Calculations on one N2 molecule in amorphous Ta2O5 (at one cell's lowest site, centred 2.29 Å from the nearest atom of the undisturbed glass, closest contact N to O 2.47 Å, at rest) with r2SCAN+rVV10 (remark: a learned potential made the glass) yield a highest harmonic eigenfrequency of the guest with the glass immobilised of 2500 1/cm, a 2nd highest harmonic eigenfrequency of the guest with the glass immobilised of 260 1/cm, a 3rd highest harmonic frequency of the guest (host atoms fixed) of 240 1/cm, a 4th highest harmonic frequency from the guest-only partial Hessian of 220 1/cm, a 5th highest harmonic frequency from the guest-only partial Hessian of 200 1/cm and a 6th highest harmonic frequency from the guest-only partial Hessian of 130 1/cm.
With r2SCAN+rVV10, we obtain for one Ne atom in amorphous sp²-bonded BN (at one cell's bottleneck, in a ring of 6 B and 6 N atoms, centred 1.88 Å from the nearest atom of the undisturbed glass, closest contact Ne to B 2.17 Å, at the transition state) (remark: the glass is a bond-switching model) a highest harmonic eigenfrequency of the guest with the glass immobilised of 530 1/cm and a 2nd highest harmonic eigenfrequency of the guest with the glass immobilised of 320 1/cm.
With r2SCAN+rVV10, we obtain for one H2O molecule in hydrogenated amorphous silicon carbonitride (SiCN:H) with 21% H (modelled as Si46N32C26H28) (at one cell's bottleneck, in a ring of 9 Si, 4 C and 5 N atoms, centred 1.68 Å from the nearest atom of the undisturbed glass, closest contact H to N 1.52 Å, at the transition state) (remark: the glass is a bond-switching model; for the intact gas, which may also react with the glass) a 7th highest harmonic frequency from the guest-only partial Hessian of 230 1/cm and a 8th highest harmonic frequency from the guest-only partial Hessian of 170 1/cm.
With r2SCAN+rVV10, we obtain for one CH4 molecule in Si28B6P4O75 model of BPSG with three B and two P for every 14 Si (at one cell's lowest site, centred 2.93 Å from the nearest atom of the undisturbed glass, closest contact H to O 2.55 Å, at rest) (remark: the glass is a bond-switching model) a 7th highest harmonic frequency from the guest-only partial Hessian of 1320 1/cm, a 8th highest harmonic frequency from the guest-only partial Hessian of 1320 1/cm, a 9th highest harmonic frequency from the guest-only partial Hessian of 1310 1/cm, a 10th highest harmonic frequency from the guest-only partial Hessian of 250 1/cm, a 11th highest harmonic frequency from the guest-only partial Hessian of 210 1/cm and a 12th highest harmonic frequency from the guest-only partial Hessian of 150 1/cm.
With r2SCAN+rVV10, we obtain for one triplet O2 molecule in organosilicate glass (SiCOH) with CH2 as a quarter of its bridges (modelled as Si32C16O48H32) (at one cell's lowest site, centred 2.69 Å from the nearest atom of the undisturbed glass, closest contact O to H 2.76 Å, at rest) (remark: the glass is a bond-switching model; the search can miss sites where the gas takes an electron or reacts) a highest harmonic eigenfrequency of the guest with the glass immobilised of 1640 1/cm, a 2nd highest harmonic eigenfrequency of the guest with the glass immobilised of 80 1/cm, a 3rd highest harmonic frequency of the guest (host atoms fixed) of 70 1/cm, a 4th highest harmonic frequency from the guest-only partial Hessian of 60 1/cm, a 5th highest harmonic frequency from the guest-only partial Hessian of 40 1/cm and a 6th highest harmonic frequency from the guest-only partial Hessian of 40 1/cm.
With r2SCAN+rVV10, we obtain for one H2O molecule in hydrogenated amorphous silicon carbonitride (a-SiCN:H, 39 at.% H, Si36N22C28H54 cell) (at one cell's lowest site, centred 2.17 Å from the nearest atom of the undisturbed glass, closest contact H to N 1.88 Å, at rest) (remark: the glass is a bond-switching model; for the intact gas, which may also react with the glass) a 7th highest harmonic frequency from the guest-only partial Hessian of 180 1/cm, a 8th highest harmonic frequency from the guest-only partial Hessian of 140 1/cm and a 9th highest harmonic frequency from the guest-only partial Hessian of 120 1/cm.
With r2SCAN+rVV10, we obtain for one N2 molecule in amorphous ZrO2 (at one cell's bottleneck, in a ring of 4 Zr and 4 O atoms, centred 1.52 Å from the nearest atom of the undisturbed glass, closest contact N to O 2.05 Å, at the transition state) (remark: a learned potential made the glass; for the intact gas, which may also react with the glass; a lower path may be missing) a highest harmonic eigenfrequency of the guest with the glass immobilised of 2200 1/cm, a 2nd highest harmonic eigenfrequency of the guest with the glass immobilised of 490 1/cm, a 3rd highest harmonic frequency of the guest (host atoms fixed) of 450 1/cm, a 4th highest harmonic frequency from the guest-only partial Hessian of 440 1/cm and a 5th highest harmonic frequency from the guest-only partial Hessian of 310 1/cm.
With r2SCAN+rVV10, we obtain for one N2 molecule in a-SiN:H with 20 at.% H (Si44N62H26 model) (at one cell's bottleneck, in a ring of 8 Si and 8 N atoms, centred 1.37 Å from the nearest atom of the undisturbed glass, closest contact N to H 2.02 Å, at the transition state) (remark: the glass is a bond-switching model; for the intact gas, which may also react with the glass) a highest harmonic eigenfrequency of the guest with the glass immobilised of 2380 1/cm, a 2nd highest harmonic eigenfrequency of the guest with the glass immobilised of 390 1/cm, a 3rd highest harmonic frequency of the guest (host atoms fixed) of 360 1/cm, a 4th highest harmonic frequency from the guest-only partial Hessian of 290 1/cm and a 5th highest harmonic frequency from the guest-only partial Hessian of 240 1/cm.
Calculations on one H2O molecule in amorphous-phase SiO2 (at one cell's lowest site, centred 1.93 Å from the nearest atom of the undisturbed glass, closest contact H to O 1.65 Å, at rest) with r2SCAN+rVV10 (remark: a learned potential made the glass) yield a 7th highest harmonic frequency from the guest-only partial Hessian of 470 1/cm, a 8th highest harmonic frequency from the guest-only partial Hessian of 310 1/cm and a 9th highest harmonic frequency from the guest-only partial Hessian of 220 1/cm.
With r2SCAN+rVV10, we obtain for one CH4 molecule in glassy phosphosilicate network of composition Si32P4O74 with 0.125 P atoms per Si (at one cell's lowest site, centred 3.27 Å from the nearest atom of the undisturbed glass, closest contact H to O 2.67 Å, at rest) (remark: the glass is a bond-switching model) a highest harmonic eigenfrequency of the guest with the glass immobilised of 3150 1/cm, a 2nd highest harmonic eigenfrequency of the guest with the glass immobilised of 3130 1/cm, a 3rd highest harmonic frequency of the guest (host atoms fixed) of 3120 1/cm, a 4th highest harmonic frequency from the guest-only partial Hessian of 3010 1/cm, a 5th highest harmonic frequency from the guest-only partial Hessian of 1550 1/cm and a 6th highest harmonic frequency from the guest-only partial Hessian of 1540 1/cm.
With r2SCAN+rVV10, we obtain for one H2 molecule in organosilicate glass (SiCOH) with one methyl group to three Si (modelled as Si30C10O55H30) (at one cell's bottleneck, centred 2.27 Å from the nearest atom of the undisturbed glass, closest contact H to H 2.19 Å, at the transition state) (remark: the glass is a bond-switching model; the gas only turns or shifts at the saddle; the top is approximate, as no saddle converged) a highest harmonic eigenfrequency of the guest with the glass immobilised of 4440 1/cm, a 2nd highest harmonic eigenfrequency of the guest with the glass immobilised of 500 1/cm, a 3rd highest harmonic frequency of the guest (host atoms fixed) of 460 1/cm, a 4th highest harmonic frequency from the guest-only partial Hessian of 310 1/cm and a 5th highest harmonic frequency from the guest-only partial Hessian of 220 1/cm.
Calculations on one NH3 molecule in amorphous organosilicate dielectric (SiCOH) containing one -CH3 group per silicon atom (simulated as Si22C22O33H66) (at one cell's lowest site, centred 2.37 Å from the nearest atom of the undisturbed glass, closest contact H to O 2.27 Å, at rest) with r2SCAN+rVV10 (remark: the glass is a bond-switching model) yield a 7th highest harmonic frequency from the guest-only partial Hessian of 280 1/cm, a 8th highest harmonic frequency from the guest-only partial Hessian of 230 1/cm, a 9th highest harmonic frequency from the guest-only partial Hessian of 200 1/cm, a 10th highest harmonic frequency from the guest-only partial Hessian of 120 1/cm and a 11th highest harmonic frequency from the guest-only partial Hessian of 110 1/cm.
Calculations on one H2O molecule in fluorosilicate glass (SiOF) with 7% F (modelled as Si36F8O68) (at one cell's bottleneck, in a ring of 8 Si and 8 O atoms, centred 2.32 Å from the nearest atom of the undisturbed glass, closest contact H to O 1.85 Å, at the transition state) with r2SCAN+rVV10 (remark: the glass is a bond-switching model) yield a 7th highest harmonic frequency from the guest-only partial Hessian of 250 1/cm and a 8th highest harmonic frequency from the guest-only partial Hessian of 140 1/cm.
Calculations on one CO2 molecule in amorphous SiC:H with a hydrogen content of 42 at.% (simulation cell Si40C44H60) (at one cell's lowest site, centred 2.25 Å from the nearest atom of the undisturbed glass, closest contact O to H 2.35 Å, at rest) with r2SCAN+rVV10 (remark: the glass is a bond-switching model; for the intact gas, which may also react with the glass) yield a 7th highest harmonic frequency from the guest-only partial Hessian of 100 1/cm, a 8th highest harmonic frequency from the guest-only partial Hessian of 90 1/cm and a 9th highest harmonic frequency from the guest-only partial Hessian of 30 1/cm.
With r2SCAN+rVV10, we obtain for one Kr atom in amorphous SiO2 network averaging 1/6 OH group per Si atom (model stoichiometry Si36O75H6) (at one cell's lowest site, centred 3.16 Å from the nearest atom of the undisturbed glass, closest contact Kr to O 3.23 Å, at rest) (remark: the glass is a bond-switching model) a highest harmonic eigenfrequency of the guest with the glass immobilised of 80 1/cm, a 2nd highest harmonic eigenfrequency of the guest with the glass immobilised of 70 1/cm and a 3rd highest harmonic frequency of the guest (host atoms fixed) of 30 1/cm.
Calculations on one Xe atom in a-C:H with 36 at.% H (modeled as C96H54) (at one cell's bottleneck, in a ring of 17 C atoms, centred 1.47 Å from the nearest atom of the undisturbed glass, closest contact Xe to H 2.27 Å, at the transition state) with r2SCAN+rVV10 (remark: the glass is a bond-switching model) yield a highest harmonic eigenfrequency of the guest with the glass immobilised of 180 1/cm and a 2nd highest harmonic eigenfrequency of the guest with the glass immobilised of 150 1/cm.
With r2SCAN+rVV10, we obtain for one H2 molecule in amorphous SiBCN network in which 8% of the atoms are hydrogen (simulation cell Si28B24N54C8H10) (at one cell's bottleneck, in a ring of 5 Si, 2 B and 7 N atoms, centred 1.68 Å from the nearest atom of the undisturbed glass, closest contact H to H 1.81 Å, at the transition state) (remark: the glass is a bond-switching model; for the intact gas, which may also react with the glass) a highest harmonic eigenfrequency of the guest with the glass immobilised of 4420 1/cm, a 2nd highest harmonic eigenfrequency of the guest with the glass immobilised of 700 1/cm, a 3rd highest harmonic frequency of the guest (host atoms fixed) of 510 1/cm, a 4th highest harmonic frequency from the guest-only partial Hessian of 430 1/cm and a 5th highest harmonic frequency from the guest-only partial Hessian of 300 1/cm.
With r2SCAN+rVV10, we obtain for one HCl molecule in porous OSG (SiCOH) with CH3/Si = 2/3 (Si27C18O45H54 cell) (at one cell's lowest site, centred 2.74 Å from the nearest atom of the undisturbed glass, closest contact H to O 1.79 Å, at rest) (remark: the glass is a bond-switching model) a highest harmonic eigenfrequency of the guest with the glass immobilised of 2490 1/cm, a 2nd highest harmonic eigenfrequency of the guest with the glass immobilised of 620 1/cm, a 3rd highest harmonic frequency of the guest (host atoms fixed) of 480 1/cm, a 4th highest harmonic frequency from the guest-only partial Hessian of 110 1/cm, a 5th highest harmonic frequency from the guest-only partial Hessian of 80 1/cm and a 6th highest harmonic frequency from the guest-only partial Hessian of 40 1/cm.
Calculations on one H2O molecule in amorphous-phase Al2O3 (at one cell's bottleneck, centred 1.7 Å from the nearest atom of the undisturbed glass, closest contact H to O 1.87 Å, at the transition state) with r2SCAN+rVV10 (remark: a learned potential made the glass; for the intact gas, which may also react with the glass; the gas reacts beyond the saddle; a lower path may be missing) yield a 7th highest harmonic frequency from the guest-only partial Hessian of 400 1/cm and a 8th highest harmonic frequency from the guest-only partial Hessian of 340 1/cm.
With r2SCAN+rVV10, we obtain for one CH4 molecule in amorphous-phase Si4O5N2 (at one cell's bottleneck, in a ring of 6 Si, 1 N and 5 O atoms, centred 2.07 Å from the nearest atom of the undisturbed glass, closest contact H to O 1.82 Å, at the transition state) (remark: a learned potential made the glass) a highest harmonic eigenfrequency of the guest with the glass immobilised of 3420 1/cm, a 2nd highest harmonic eigenfrequency of the guest with the glass immobilised of 3290 1/cm, a 3rd highest harmonic frequency of the guest (host atoms fixed) of 3110 1/cm, a 4th highest harmonic frequency from the guest-only partial Hessian of 2950 1/cm, a 5th highest harmonic frequency from the guest-only partial Hessian of 1600 1/cm and a 6th highest harmonic frequency from the guest-only partial Hessian of 1510 1/cm.
With r2SCAN+rVV10, we obtain for one N2 molecule in a-Si:H with 10 at.% H (H12Si108 model) (at one cell's bottleneck, in a ring of 11 Si atoms, centred 1.91 Å from the nearest atom of the undisturbed glass, closest contact N to H 2.22 Å, at the transition state) (remark: a learned potential made the glass; bonds of the glass change; for the intact gas, which may also react with the glass; the gas is partly an ion, which semilocal DFT favours) a highest harmonic eigenfrequency of the guest with the glass immobilised of 2150 1/cm, a 2nd highest harmonic eigenfrequency of the guest with the glass immobilised of 300 1/cm, a 3rd highest harmonic frequency of the guest (host atoms fixed) of 280 1/cm, a 4th highest harmonic frequency from the guest-only partial Hessian of 230 1/cm and a 5th highest harmonic frequency from the guest-only partial Hessian of 160 1/cm.
With r2SCAN+rVV10, we obtain for one CO2 molecule in Si42C10O64 model of amorphous silicon oxycarbide containing 9 at.% carbon and no hydrogen (at one cell's lowest site, centred 2.9 Å from the nearest atom of the undisturbed glass, closest contact C to O 2.90 Å, at rest) (remark: the glass is a bond-switching model; for the intact gas, which may also react with the glass) a highest harmonic eigenfrequency of the guest with the glass immobilised of 2410 1/cm, a 2nd highest harmonic eigenfrequency of the guest with the glass immobilised of 1350 1/cm, a 3rd highest harmonic frequency of the guest (host atoms fixed) of 640 1/cm, a 4th highest harmonic frequency from the guest-only partial Hessian of 640 1/cm, a 5th highest harmonic frequency from the guest-only partial Hessian of 100 1/cm and a 6th highest harmonic frequency from the guest-only partial Hessian of 80 1/cm.
With r2SCAN+rVV10, we obtain for one Ne atom in amorphous Si3N4 (at one cell's bottleneck, in a ring of 5 Si and 5 N atoms, centred 1.69 Å from the nearest atom of the undisturbed glass, closest contact Ne to N 2.07 Å, at the transition state) (remark: a learned potential made the glass) a highest harmonic eigenfrequency of the guest with the glass immobilised of 580 1/cm and a 2nd highest harmonic eigenfrequency of the guest with the glass immobilised of 360 1/cm.